First-principles data

Q: What does r2SCAN+rVV10 give for the reaction Hf(OCH3)4* → Hf vacancy + Hf(OCH3)4(g) at a top Hf atom (originally bonded to 6 F) on HfF₄(1̄11) (cell area 1.78 nm²) (remark: not checked against measurements; a state may be metastable)?
A: The E_des of the etch product is 3.82 eV.

Q: What does B3LYP-D4/C-PCM give for the second transition state in the aqueous cleavage of the Sn-N bond of Sn(OH)3-NHSn(OH)3 (a cluster model of the oxidised surface of a nitride of Sn) by HF2⁻ (3 further explicit waters, etchant at 1 mol/L, a path on which the metal first binds the new group; at this point: Sn-F forms and H transfer)?
A: The magnitude of the imaginary frequency ν‡ is 47 cm-1 and the forming Sn–F bond distance is 3.465 Å.

Task: estimate the DFT (r2SCAN) result for substitutional Mo on the Al site at the Σ3 (111)[11̄0] symmetric tilt grain boundary of CsCl-type IrAl (most compressed Al substitutional site, solute coverage 1/0.62 nm⁻²) (remark: not checked against measurements).
Answer: solute binding energy relative to a substitutional site in bulk IrAl, negative if bound -1.27 eV

Task: estimate the HSE06 on r2SCAN geometries result for an O atom (neighbours Ga at 2.00 Å (which has 5 O), In at 2.03 Å (5 O), In at 2.22 Å (6 O); 2.71 Å from the defect) at an O vacancy (charge 0; the missing O was bonded to 2 In and 1 Ga; nearest metals In at 1.7 Å, Ga at 1.9 Å, In at 2.4 Å, In at 3.4 Å and In at 3.4 Å) in amorphous InGaO_x (In/Ga = 2/1) (remark: such values missed their lab check; a learned potential made the glass; it may ionize in a larger cell).
Answer: C_Q(¹⁷O) 5.47 MHz and EFG asymmetry parameter η 0.14